Computed values

Task: estimate the rev-vdW-DF2 result for the band of the bend of OH bonded to Si (mixed with the Si-O stretch of OH bonded to Si; motion of the slab's own bonds; the 3rd highest in wavenumber of 3 such; 3 modes per cell) on amorphous SiO$_2$ with 4.1 OH/nm² (1.5 nm² cell) (remark: not checked against measurements; one small patch, and a learned potential made the glass; less sure, as it couples to atoms that were held).
Answer: IR intensity per cell from the dynamic dipole normal to the surface 120 km/mol

Q: What does r2SCAN+rVV10 give for the band of the rock of NH2 bonded to Si (mixed with the bend of CH bonded to two C and Ru; 2 modes per cell) at the reacting site after the step N-H* + RuCp2 → N-Ru(C5H5)* + CpH on β-Si$_3$N$_4$(0001) functionalized with NH$_2$ at 6.0/nm² and NH at 6.0/nm² (1.5 nm² cell) (remark: not checked against measurements; the product may have lower forms)?
A: The IR intensity per cell from the dynamic dipole normal to the surface is 43 km/mol.